With RPBE on r2SCAN geometries, we obtain for substitutional P on the Ta site in amorphous Ru₅₀Ta₅₀ (site average) (remark: not checked against measurements; a learned potential made the glass; only 2 sites gave a value) an energy of substitution with P and Ta chemical potentials taken from the bulk elements of 0.06 eV.
Calculations on diffusion of interstitial C in RhSi (Pnma) with r2SCAN meta-GGA (remark: not checked against measurements) yield a classical migration barrier in the [100] direction (no zero-point correction) of 1.25 eV and a ZPE-corrected diffusion barrier along [100] of 1.21 eV.
With RPBE+D4, we obtain for diffusion of the interstitial O in bulk Pnma NiSi (remark: the same calculation in r2SCAN missed its lab check; some host atoms leave their sites in the lowest form) an activation energy for migration of 0.38 eV.
With RPBE ΔSCF on r2SCAN+rVV10 geometries, we obtain for a surface Ru atom (bonded to 9 Ru, and to P of the adsorbate; 1.1 Å below the adsorbate-free surface's top heavy atom) beside intact adsorbed PCl3 on (2×2)-O_hcp/Ru(0001) at θ_O = 0.25 (surface concentration Γ = 0.99 nm⁻²) (remark: its lab check passed, but had no case like this; at best metastable, as a reacted form is lower) a Ru 3d5/2 core-level binding energy (CLBE, Fermi-level reference, aligned to one measured peak) of 279.63 eV and a Ru 3d5/2 core-level shift with respect to the substrate line of -0.37 eV.
Calculations on an excess Ir atom in non-crystalline Y₂O₃ (for q = +1, averaged over cells with only the lowest-energy site of each counted) with r2SCAN meta-GGA (remark: a learned potential made the glass) yield a Bader charge on the Ir atom of 0.33 e and a total spin moment of the cell of 0.0 Bohr magnetons.
Calculations on a free-standing (011) film of 8 cation layers cut from polar orthorhombic (Pca21) HfO2 (polar axis c, with 1 × (3 O replaced by 2 N) on each face per 37 Å² cell) with HSE06 on r2SCAN+rVV10 geometries (remark: not checked against measurements) yield a vacuum level difference between the polar faces (positive minus negative) of -0.75 eV.
With DFT (PBEsol), we obtain for Al diffusion along the coincidence interface of Ru(0001) with Si-terminated 3C-SiC(111) (4:3 heterointerface supercell, azimuthal angle 30°, misfit strain of 1.4% and 1.4% accommodated in SiC) (remark: the same calculation in r2SCAN missed its lab check; an idealized interface) a migration barrier of the Al_Ru–V_Ru complex in the [21̄1̄0] direction of 1.83 eV and a migration barrier of the Al_Ru–V_Ru complex in the [011̄0] direction of 1.83 eV.
With r2SCAN+rVV10, we obtain for one H2O molecule in borosilicate glass with an atomic ratio B:Si = 4:15 (modeled as Si₃₀B₈O₇₂) (most stable site in a single supercell, center 2.54 Å from the nearest unperturbed host atom, shortest guest–host distance d(H–O) = 2.02 Å, static) (remark: the glass is a bond-switching model) an ω_harm of the guest (highest mode, fixed host) of 3820 1/cm, a 2nd largest harmonic wavenumber of the guest species with the host immobilized of 3690 1/cm, a rigid-host harmonic frequency ω of guest mode 3 (in descending order of frequency) of 1590 1/cm, a 4th highest harmonic frequency of the guest (host atoms fixed) of 530 1/cm, a 5th highest harmonic frequency of the guest (host atoms fixed) of 400 1/cm and a 6th highest harmonic frequency of the guest (host atoms fixed) of 280 1/cm.
Calculations on the band of the Ge-Cl stretch of Cl bonded to Ge (one mode per cell) at the reacting site after the step MoO2Cl2 → MoO2Cl* + Cl* on pristine Ge(100) in the p(2×2) asymmetric-dimer structure (slab model with a cell area of 1.3 nm²) with r2SCAN+rVV10 (remark: the product may have lower forms) yield an average length of the bonds undergoing the stretching vibration of 2.191 Å and a longitudinal interatomic force constant (Cartesian IFC) of the bond of 11.2 eV/Å².
Calculations on a metal with a share of the trapped electrons at an O vacancy holding one H (charge -1; with two electrons trapped on metals) in In-Ga-Zn oxide (amorphous, 2:1:3 metal atomic ratio) with r2SCAN meta-GGA (remark: such values missed their lab check, which had only other elements; a learned potential made the glass; most sites may ionize in a larger cell; some sites aren't minima in HSE06; some sites include a lasting rearrangement of the glass; most sites are probably less stable than at charge +1) yield a ¹¹⁵In C_Q magnitude (mean of 27 In sites) of 314 MHz, a minimum magnitude of the ¹¹⁵In quadrupolar coupling constant C_Q over 27 In sites of 158 MHz, a magnitude of the ¹¹⁵In NQCC C_Q, highest of 27 In-occupied sites of 564 MHz, a 1σ spread in the magnitude of C_Q(¹¹⁵In) across 27 In sites of 104 MHz, an unsigned ¹¹⁵In QCC (C_Q), avg. of the 4 sites with In–O CN of 3 of 325 MHz and an unsigned ¹¹⁵In QCC (C_Q), avg. of the 16 sites with In–O CN of 4 of 309 MHz.
Calculations on the Si–Zr complex (SiY–ZrY) in C-type Y₂O₃ (charge +1, spin 1/2, on the Y site with 6 O at a mean 2.28 Å and the Y site with 6 O at a mean 2.28 Å, about C1 symmetry, nucleus: Si with 4 O at 1.66 to 1.69 Å, part of the defect, 3.84 Å from the atom with the most spin) with HSE06 hybrid DFT (remark: this charge is never the stable one; the isotropic part lacks core polarization) yield a ²⁹Si a_iso of -21.8 MHz and an anisotropic ²⁹Si hyperfine constant b (A∥ = a + 2b) of -0.87 MHz.
With r2SCAN on r2SCAN+rVV10 geometries, we obtain for a Br atom (bonded to 2 La of the surface; accepting 2 H bonds from O) of reacted HBr (split into Br (on La) and H (on O)) on hydroxylated hexagonal La₂O₃(0001) with a surface OH concentration of 10.0 × 10¹⁴ cm⁻² (surface concentration Γ = 0.83 nm⁻²) (remark: one of several forms of this termination; the surface is metastable, as it has a lower form; other products may be lower; a little less sure, as it converged slowly) a Q_Bader of Br (final state, incl. core-hole charge) of 0.02 e and a core-hole-induced increase in the adsorbate's Bader electron count (overestimates CT) of 0.20.
With r2SCAN+rVV10, we obtain for layered hexagonal (held flat) GaN with Mg on 37.5% of the cation sites and W on 12.5% of the cation sites (stress-free, one quasi-random Ga24Mg18W6N48 cell) (remark: an electronic state is unsure) an effective CN of N of 3.9 and an average bond length of N of 2.001 Å.
Calculations on the reaction MoH2Cp2* → MoH2(cyclo[CCHCHCHCH])(Cp)* + H* on Si-terminated tetragonal MoSi2(112) precovered with 3.6 N(CH3)2 per nm² (periodic surface cell of 1.65 square nanometres) with RPBE//rev-vdW-DF2 yield an ETS relative to the gas-phase reactant of 4.01 eV.
With ωB97M-V/SMD//B3LYP-D4, we obtain for the second intermediate in the aqueous cleavage of the Ti-N bond of TiF3-NH2 (a cluster model of the oxidised surface of a nitride of Ti) by H2O2 (keeping its O-O bond) (3 further explicit waters, etchant at 1 mol/L, a path on which the metal first binds the new group; at this point: with the bond whole and a new group other than water on the metal) a Ti-N WBO (bond to leaving group) of 0.38, an IAO partial charge of the central Ti of 1.56 e and an IAO charge on the leaving N of -0.77 e.
Calculations on the elementary step H₂O* → OH* + H* on the Si termination of tetragonal WSi₂(112) at 14.5 nm⁻² O precoverage (periodic surface cell of 1.24 square nanometres) with rev-vdW-DF2 (remark: this method missed its lab check on clean surfaces' barriers; the layer has a lower arrangement that the search missed; the surface itself rearranges; the layer rearranges into a higher form than its reference, and a lower one may exist; may include a further rebuilding of the surface; only an estimate, as no saddle converged) yield a transition-state destabilisation relative to the clean surface, both energies referenced to the gas (positive = less stable) of 0.20 eV.